Simulation summary

With r²SCAN+rVV10, we obtain for the (0001) face of sodium zirconium carbide (Na2Zr6C5) (P-3m1) a surface energy of 0.4 J/m².
With r2SCAN, we obtain for the (331) face of Rh-Zn-Ga compound Rh2ZnGa (Fm-3m) a surface energy of 2.1 J/m².
Calculations on the (10-3) face of SbAs3Se6 (P2_1/m) with r²SCAN+rVV10 yield a surface energy of 0.2 J/m².
Calculations on the (114) face of titanium tungsten boride (TiW2B4) (Immm) with r2SCAN yield a surface energy of 3.0 J/m².
Calculations on the (11-20) face of V-Mn-Fe compound V5Mn4Fe (R-3m) with r2SCAN yield a surface energy of 2.3 J/m².
With r²SCAN+rVV10, we obtain for the (100) face of Hg3Te2Se (Imm2) a surface energy of 0.3 J/m².
Calculations on the (10-17) face of molybdenum boride (MoB4) (R-3m) with LDA yield a surface energy of 3.0 J/m².
With r2SCAN, we obtain for the (0001) face of hafnium copper boride (Hf2CuB3) (P-3m1) a surface energy of 1.4 J/m².
Calculations on the (100) surface of Sc2Ir3Ga (Cmmm) with r2SCAN yield a surface energy of 2.0 J/m².
Calculations on the (111) face of Hf-Pd compound HfPd7 (Fm-3m) with r2SCAN yield a surface energy of 1.6 J/m².
Calculations on the (103) face of copper hafnium oxide (Cu2HfO4) (I4_1/a) with r²SCAN+U yield a surface energy of 1.7 J/m².
With r2SCAN, we obtain for the (111) face of La-Ni-Zn compound LaNi2Zn3 (Amm2) (spin-restricted) a surface energy of 1.2 J/m².
With PBEsol, we obtain for the (130) face of platinum bismuth antimonide (Pt3Bi2Sb) (Cmcm) a surface energy of 0.7 J/m².
Calculations on the (110) face of lanthanum bismuth oxide (LaBiO4) (P2/c) with r2SCAN (remark: may be polar) yield a surface energy of 0.9 J/m².
Calculations on the (10-11) face of hexagonal FeMnP with r2SCAN yield a surface energy of 1.7 J/m².
With r2SCAN, we obtain for the (012) face of TaMgLaSrO6 (P2_1) a surface energy of 1.5 J/m².